First-principles data

r²SCAN+rVV10 gives a Si atom (in Cl5Si2; bonded to 3 Cl and Si) of the adsorbed product of the step O-H* + Si2Cl6 → O-Si(SiCl3)Cl2* + HCl (SiCl3 = trichlorosilyl) on hydroxylated anatase TiO2(001) surface (4.7 terminal OH/nm²) (adsorbed at a surface density of 0.78 × 10¹⁴ per cm²) (remark: the real surface's full reconstruction is left out; the product may have lower forms) a r(Si-Cl) of 2.04 Å, a length of the Si–Si bond of 2.35 Å and a height relative to the topmost heavy atom of the surface before adsorption of 2.2 Å.